Q: What does r2SCAN+rVV10 give for BaSe$_{2}$ (Cm)?
A: The Ba 5p PDOS per atom integrated over occupied states is 6.0, the Ba 5p-band center vs. VBM (occupied states) is -12.80 eV, the Se 4p PDOS per atom integrated over occupied states is 4.8 and the Se 4p-band center vs. VBM (occupied states) is -2.27 eV.

Task: estimate the r2SCAN meta-GGA result for Sr2Zn6Si3 (P-62m).
Answer: Zn 3d PDOS per atom integrated over occupied states 10, occupied Zn 3d band centre relative to E$_{F}$ -7.61 eV, Si 3p PDOS per atom integrated over occupied states 4.1 and occupied Si 3p band centre relative to E$_{F}$ -2.80 eV

Task: estimate the r2SCAN meta-GGA result for Sr$_{2}$Pd$_{6}$Ge$_{3}$ (P-62m).
Answer: Pd 4d PDOS per atom integrated over occupied states 9.4, occupied Pd 4d band centre relative to E$_{F}$ -2.95 eV, Ge 4s PDOS per atom integrated over occupied states 1.5, occupied Ge 4s band centre relative to E$_{F}$ -8.80 eV, Ge 4p PDOS per atom integrated over occupied states 3.0 and occupied Ge 4p band centre relative to E$_{F}$ -3.05 eV

Task: estimate the r2SCAN meta-GGA result for BaCo$_{2}$Sn$_{2}$ (C2/c).
Answer: Sn 5p PDOS per atom integrated over occupied states 3.3 and occupied Sn 5p band centre relative to E$_{F}$ -2.47 eV

Task: estimate the r2SCAN meta-GGA result for Ti$_{2}$CrGe$_{2}$ (P4/mbm).
Answer: Ti 3d PDOS per atom integrated over occupied states 3.0, occupied Ti 3d band centre relative to E$_{F}$ -1.81 eV, Cr 3d PDOS per atom integrated over occupied states 5.1, occupied Cr 3d band centre relative to E$_{F}$ -1.85 eV, Ge 4s PDOS per atom integrated over occupied states 1.3 and occupied Ge 4s band centre relative to E$_{F}$ -9.53 eV

Q: What does r2SCAN meta-GGA give for Tl$_{2}$TcClF$_{5}$ (I4mm)?
A: The Cl 3p PDOS per atom integrated over occupied states is 5.3, the Cl 3p-band center vs. VBM (occupied states) is -2.45 eV, the F 2p PDOS per atom integrated over occupied states is 5.5 and the F 2p-band center vs. VBM (occupied states) is -4.02 eV.

Q: What does r2SCAN meta-GGA give for YbPdF$_{6}$ (R-3)?
A: The F 2p PDOS per atom integrated over occupied states is 5.5 and the F 2p-band center vs. VBM (occupied states) is -4.09 eV.

Q: What does r2SCAN meta-GGA give for Sm$_{2}$Al$_{3}$Ge$_{4}$ (Cmce)?
A: The Sm 5d PDOS per atom integrated over occupied states is 2.2, the occupied Sm 5d band centre relative to E$_{F}$ is -3.26 eV, the Al 3p PDOS per atom integrated over occupied states is 1.9, the occupied Al 3p band centre relative to E$_{F}$ is -5.17 eV, the Ge 4s PDOS per atom integrated over occupied states is 1.3 and the occupied Ge 4s band centre relative to E$_{F}$ is -8.87 eV.

Task: estimate the r2SCAN meta-GGA result for CsAlMo$_{2}$O$_{8}$ (P-3m1).
Answer: O 2p PDOS per atom integrated over occupied states 4.8 and O 2p-band center vs. VBM (occupied states) -2.04 eV

Task: estimate the r2SCAN+rVV10 result for C$_{5}$H$_{4}$N$_{2}$O$_{5}$Sr (P2$_{1}$/c).
Answer: C 2p PDOS per atom integrated over occupied states 2.4, C 2p-band center vs. VBM (occupied states) -5.05 eV, O 2p PDOS per atom integrated over occupied states 4.8, O 2p-band center vs. VBM (occupied states) -2.91 eV, N 2p PDOS per atom integrated over occupied states 3.3 and N 2p-band center vs. VBM (occupied states) -4.60 eV

Q: What does r2SCAN+U give for KCeCoF$_{6}$ (P-31c)?
A: The K 3p PDOS per atom integrated over occupied states is 6.0, the K 3p-band center vs. VBM (occupied states) is -13.18 eV, the Ce 5d PDOS per atom integrated over occupied states is 0.9, the Ce 5d-band center vs. VBM (occupied states) is -6.01 eV, the Ce 4f PDOS per atom integrated over occupied states is 1.2 and the Ce 4f-band center vs. VBM (occupied states) is -0.42 eV.

Q: What does r2SCAN+U give for Cs$_{2}$U$_{3}$MoO$_{12}$ (R-3m)?
A: The Mo 4d PDOS per atom integrated over occupied states is 3.6, the Mo 4d-band center vs. VBM (occupied states) is -3.98 eV, the O 2p PDOS per atom integrated over occupied states is 4.6 and the O 2p-band center vs. VBM (occupied states) is -3.53 eV.

Q: What does r2SCAN meta-GGA give for C15 PrFe2 (Fd-3m)?
A: The Pr 5d PDOS per atom integrated over occupied states is 2.7, the occupied Pr 5d band centre relative to E$_{F}$ is -2.07 eV, the Fe 3d PDOS per atom integrated over occupied states is 6.7 and the occupied Fe 3d band centre relative to E$_{F}$ is -2.42 eV.

Q: What does r2SCAN meta-GGA give for Sc6Sn2CO (Fm-3m)?
A: The C 2p PDOS per atom integrated over occupied states is 3.5, the occupied C 2p band centre relative to E$_{F}$ is -3.28 eV, the O 2p PDOS per atom integrated over occupied states is 5.0 and the occupied O 2p band centre relative to E$_{F}$ is -6.88 eV.

Task: estimate the r2SCAN+rVV10 result for Rb$_{4}$PdAs$_{2}$S$_{8}$ (P-1).
Answer: Rb 4p PDOS per atom integrated over occupied states 6.0, Rb 4p-band center vs. VBM (occupied states) -10.11 eV, Pd 4d PDOS per atom integrated over occupied states 8.9, Pd 4d-band center vs. VBM (occupied states) -2.11 eV, As 4s PDOS per atom integrated over occupied states 1.4 and As 4s-band center vs. VBM (occupied states) -12.76 eV

Q: What does r2SCAN meta-GGA give for BaNi$_{2}$S$_{4}$ (P2$_{1}$/m)?
A: The Ba 5p PDOS per atom integrated over occupied states is 6.0, the Ba 5p-band center vs. VBM (occupied states) is -12.79 eV, the Ni 3d PDOS per atom integrated over occupied states is 8.7, the Ni 3d-band center vs. VBM (occupied states) is -1.45 eV, the S 3p PDOS per atom integrated over occupied states is 4.7 and the S 3p-band center vs. VBM (occupied states) is -3.59 eV.